Computed values

When a Ga atom (neighbours O at 1.86, 1.89, 1.91, 1.91 and 2.29 Å; nearest metal Ga at 2.83 Å; 4.52 Å from the defect) at an O vacancy (charge +1; the missing O was bonded to 2 Ga and 1 Zn; nearest metals Zn at 1.9 Å, Ga at 1.9 Å, Ga at 2.5 Å, Ga at 3.1 Å and Ga at 3.2 Å) in amorphous Ga-Zn-O with Ga:Zn = 2:1 is calculated with r2SCAN meta-GGA (remark: not checked against measurements; a learned potential made the glass; this method's Ga and In couplings were 30 to 70% too small in two measured radicals; the isotropic part lacks core polarization; this form is never the stable one in HSE06), the ⁶⁹Ga isotropic hyperfine coupling constant is 50.8 MHz, the smallest-magnitude principal component of the ⁶⁹Ga HFC tensor is 48.9 MHz, the ⁶⁹Ga hyperfine principal value (intermediate in magnitude) is 49.3 MHz and the largest-magnitude principal component of the gallium-69 hyperfine interaction is 54.3 MHz.
We ran LAK on r2SCAN geometries on a Ga atom (neighbours O at 1.83, 1.84 and 1.86 Å; nearest metal In at 2.94 Å; 1.67 Å from the defect) with the most spin in its sphere at an O vacancy (charge +1; the missing O was bonded to 2 In, 1 Ga and 1 Zn; nearest metals Ga at 1.7 Å, Zn at 2.0 Å, In at 2.5 Å, In at 2.9 Å and Ga at 3.2 Å) in amorphous InGaZnO4 of low density (5.53 g/cm³) (remark: not checked against measurements; a learned potential made the glass; the isotropic part lacks core polarization; this form is never the stable one in HSE06) and found that its ⁶⁹Ga isotropic hyperfine coupling constant is 1378 MHz, its smallest-magnitude principal component of the ⁶⁹Ga HFC tensor is 1316 MHz, its ⁶⁹Ga hyperfine principal value (intermediate in magnitude) is 1319 MHz and its largest-magnitude principal component of the gallium-69 hyperfine interaction is 1501 MHz.